Sr2AsBr (R-3m, rhombohedral) was studied in SevenNet-l3i5 (machine-learned potential), where its mean atomic volume equals 33.7 Å^3/atom.
Within PET-MAD-S 1.6 (machine-learned potential), Mo3Al2 (P4/mbm, tetragonal) is found to have a mean atomic volume of 15.2 Å^3/atom.